Simulation summary

amorphous SiO₂ surface with an OH density of 4.1 nm⁻², reaction [CH3O3S]* + Hf(NMe2)4 → NMe2* + [CH3O3S]Hf(NMe2)3 (Hf(NMe2)4 = tetrakis(dimethylamido)hafnium) at a full inhibitor layer of methanesulfonic acid (bound by MeSO3H + OH* → CH3SO3* + H2O; 3.4 per nm²), surface cell area 1.45 nm², p = 10 Pa by transition-state theory on ωB97M-V//r²SCAN+rVV10 (remark: not checked against measurements; an unconfirmed saddle; one patch of a glass that a learned potential made; the slab has a lower form; with estimated vibrations) → activation energy for reaction out of the adsorbed state from the Arrhenius equation at 250 °C 0.61 eV, log10(k/s⁻¹) from the adsorbed state at 250 °C 7.2, log10 of the reverse rate constant in s⁻¹ at 250 °C -0.3, base-10 logarithm of the reactive sticking coefficient, 250 °C -6.2
β-Si3N4(0001) with 6.0 OH and 6.0 NH per nm², reaction Ru(tmm)(CO)3 → Ru(tmm)(CO)2* + CO (Ru(tmm)(CO)3 = tricarbonyl(trimethylenemethane)ruthenium) at a full inhibitor layer of (dimethylamino)trimethylsilane (bound by SiMe3(NMe2) + H* → SiC3H9* + C2H7N; 2.0 per nm²), 1.50 nm² cell, gas at 10 Pa by transition-state theory on ωB97M-V//r²SCAN+rVV10 (remark: not checked against measurements; a higher saddle may lie on the way; an unconfirmed saddle; the slab has a lower form; with estimated vibrations) → activation energy for reaction out of the adsorbed state from the Arrhenius equation at 250 °C 2.57 eV, log10(k/s⁻¹) from the adsorbed state at 250 °C -11.2, log10 of the reverse rate constant in s⁻¹ at 250 °C 8.2, base-10 logarithm of the reactive sticking coefficient, 250 °C -25.2
clean W(110), reaction [C2H5O]* + HfCp2Me2 → Me* + [C2H5O]Hf(C5H5)2Me (HfCp2Me2 = bis(cyclopentadienyl)dimethylhafnium) at a full inhibitor layer of ethanol (bound by EtOH → C2H5O* + ½ H2; 6.7 per nm²), less one molecule per cell,, surface cell area 1.48 nm², p = 10 Pa by transition-state theory on optB88-vdW//r²SCAN+rVV10 (remark: not checked against measurements; a higher saddle may lie on the way; an inhibitor lifts off the surface, over an unknown barrier; from a constrained structure, not a true saddle; includes a rearrangement of the surface; the reference layer relaxed to a lower form; the top may be a constrained point on the way into the layer; with estimated vibrations) → activation energy for reaction out of the adsorbed state from the Arrhenius equation at 250 °C 2.21 eV, log10(k/s⁻¹) from the adsorbed state at 250 °C -11.3, log10 of the reverse rate constant in s⁻¹ at 250 °C -11.1, base-10 logarithm of the reactive sticking coefficient, 250 °C -22.5
amorphous HfO2 with 6.7 OH per nm², reaction HfCl4 → HfCl3* + Cl* at a full inhibitor layer of trimethoxy(propyl)silane (bound by Si(nPr)(OMe)3 + H* → SiC5H13O2* + CH4O; 2.5 per nm²), 1.19 nm² cell, gas at 10 Pa by transition-state theory on HSE06-D3(BJ)//r²SCAN+rVV10 (remark: not checked against measurements; from a constrained structure, not a true saddle; one patch of a glass that a learned potential made; the top may be a constrained point on the way into the layer; with estimated vibrations) → activation energy for reaction out of the adsorbed state from the Arrhenius equation at 250 °C 0.60 eV, log10(k/s⁻¹) from the adsorbed state at 250 °C 7.7, log10(r_fwd / s⁻¹) per site at 250 °C, reverse reaction neglected 3.8
clean Ru(0001), reaction [C4H7O]* + Ru(PhEt)(Et-chd) → [C4H7O]Ru(PhEt)* + Et-chd (Ru(PhEt)(Et-chd) = (1-ethyl-1,4-cyclohexadiene)(ethylbenzene)ruthenium) at a full inhibitor layer of butanal (bound by butanal → C4H7O* + ½ H2; 3.8 per nm²), less one molecule per cell,, surface cell area 1.57 nm², p = 10 Pa by transition-state theory on optB88-vdW//r²SCAN+rVV10 (remark: not checked against measurements; from a constrained structure, not a true saddle; with estimated vibrations) → activation energy for reaction out of the adsorbed state from the Arrhenius equation at 250 °C 1.53 eV, log10(k/s⁻¹) from the adsorbed state at 250 °C 0.3, base-10 logarithm of the reactive sticking coefficient, 250 °C -9.3
amorphous Al₂O₃ surface with an OH density of 7.2 nm⁻², reaction O-H* + CoCp(CO)2 → O-Co(CO)2* + CpH (CoCp(CO)2 = dicarbonyl(cyclopentadienyl)cobalt), surface cell area 1.11 nm², p = 10 Pa by transition-state theory on rev-vdW-DF2//r²SCAN+rVV10 (remark: this method missed its lab check on sticking probabilities; includes a surface proton's move; one patch of a glass that a learned potential made; the slab has a lower form) → activation energy for reaction out of the adsorbed state from the Arrhenius equation at 250 °C 1.31 eV, log10(k/s⁻¹) from the adsorbed state at 250 °C 0.2